formula  space group  case  theory  remark  result
Sb2SeBr  R-3m, rhombohedral  -  r2SCAN+rVV10  -  BTE-calculated LTC along the a axis at 300 K using r2SCAN 2.03 W/(m K); BTE-calculated b-direction phonon thermal conductivity κph at 300 K in r2SCAN 2.03 W/(m K); lattice thermal conductivity κL in the c direction at 300 K from the phonon BTE with the r2SCAN functional 0.38 W/(m K); thermal-conductivity-weighted median phonon mean free path at 300 K from r2SCAN BTE calculations 12.4 nm; κL (avg., isotopically pure, 300 K, r2SCAN-BTE) 1.49 W/(m K); four-phonon contribution to the total scattering rate of heat-carrying phonons at 300 K (BTE, r2SCAN) 13.7 %
CaIr2P2  P3221, trigonal  -  HSE06  -  computed energy gap 0.72 eV
CaMg2As2  P-3m1  -  r2SCAN+rVV10  -  B0 56 GPa
NiVO4  C2/c  -  r²SCAN  -  E_form -1.86 eV/atom
Ti2VO5  Cmcm, orthorhombic  -  r²SCAN  -  density 4.11 g/cm^3; energy above the lowest-energy combination of other phases 25 meV atom⁻¹; atomization energy per atom 6.62 eV/atom; density of states at the Fermi energy 0.19 per eV per atom
B1 PbTe (210)  -  -  r2SCAN+rVV10  -  surface energy 0.43 J/m²
Ti2NbBi  P4/mmm, tetragonal  -  r2SCAN+rVV10  -  shear modulus 66 GPa; E-modulus 169 GPa
MoF3  R-3c, rhombohedral  -  r2SCAN+U  -  E_form -2.79 eV/atom
Dy3Al4  P-4m2  -  r2SCAN, from the optical spectrum  -  Drude plasma frequency 3.31 eV
clinopyroxene MgGeO3  C2/c, monoclinic  -  HSE06  -  κL along the highest-κL direction (BTE, HSE06, 300 K) 15.49 W/(m K)
LuFe4P2  P42/mnm  -  PBEsol  the magnetic order is undecided  maximum magnetic moment on an individual atom 0.58 μ_B; magnetization 0.31 T; magnitude of the spin polarization at the Fermi level 26 %; FM stabilisation energy against the most favourable competing order 1 meV per magnetic atom
Cr2AlC MAX phase  -  -  r²SCAN  -  volume-normalized absorption cross-section of a small spherical particle in water, averaged over λ = 400–700 nm 11.0 μm² per μm³
Zr4Zn2N  Fd-3m  -  r²SCAN  -  middle principal plasma frequency normalised by the highest 1; integrated solar absorptance A_sol of an optically flat surface 45 %; visible light transmittance of a film 200 nm thick 0.00 %; localized surface plasmon resonance quality factor −ε1/ε2 at 555 nm 0.00; reflectivity at 555 nm 52 %; reflectance difference between polarizations at 555 nm 0 points
Ru3AlSi2  Pmma  -  r²SCAN  -  net spin moment 0.00 μB/atom
ZrIr (221)  Pm-3m, cubic  -  r²SCAN  -  work function 3.53 eV
pyrophanite (MnTiO3)  R-3, rhombohedral  -  r²SCAN  -  net spin moment 0.00 μB/atom
La(CN2)Cl  P21/m  -  r2SCAN's bands fitted to HSE06's (with spin-orbit coupling)  -  band gap used in the calculation (HSE06 with spin-orbit coupling) 4.64 eV
Cu(NH3)Cl  I213, cubic  -  r2SCAN+rVV10  -  E_form -0.53 eV/atom
NbVCo (100)  Amm2, orthorhombic  -  r²SCAN  -  surface energy 2.72 J/m²
GaAl2P3  P3m1, trigonal  temperature: 300  HSE06  -  c-axis lattice thermal conductivity at 300 K from the Boltzmann transport equation with HSE06 38.55 W/(m K)
TaCo3  R-3m, rhombohedral  -  r²SCAN  -  maximum magnetic moment on an individual atom 0.99 μ_B; magnetization 0.46 T; magnitude of the spin polarization at the Fermi level 91 %; FM stabilisation energy against the most favourable competing order 14 meV per magnetic atom
CaPdBi2  P4/nmm, tetragonal  -  r2SCAN, from the optical spectrum  -  Drude plasma frequency 4.91 eV
ZnAlAsS  R3m, rhombohedral  -  r2SCAN+rVV10  -  LTC in the direction of easiest heat flow at 300 K from the phonon Boltzmann equation at the r2SCAN level 19.82 W/(m K)
LaMoO4  C2/c, monoclinic  -  Boltzmann equation in the hybrid HSE06  -  HSE06 BTE fraction of phonon thermal conductivity arising from intermode tunneling at 300 K 18.66 %; mean relative phonon linewidth at 300 K (BTE, HSE06) 4.65 %
BaAgP  P63/mmc, hexagonal  -  full matrix elements in PBEsol, on HSE06's bands  -  μn computed using full matrix elements 96 cm² V⁻¹ s⁻¹
SrPd2Au4 (111)  I4/mmm, tetragonal  -  r²SCAN  -  surface energy 1.04 J/m²
MnSc2O4  Fd-3m, cubic  -  HSE06  -  maximum magnetic moment on an individual atom 4.14 μ_B; magnetization 0.00 T; FM stabilisation energy against the most favourable competing order -6 meV per magnetic atom
CaAu2O4  I41/a  -  r²SCAN  -  B0 114 GPa
Y4PtIn (100)  F-43m, cubic  -  r²SCAN  -  surface energy 1.25 J/m²
NiAuGe2  P-3m1  -  r²SCAN  -  net spin moment 0.00 μB/atom
ScNbGe  I4/mmm, tetragonal  gap: HSE06, wavelength: 365, period: 100, width: 30, height: 150  PBEsol, with independent particles  -  film n at 365 nm 2.65; film extinction coefficient at 365 nm 2.37
Ca2Cd2TeSe3  C2, monoclinic  -  HSEsol  -  E_form -1.23 eV/atom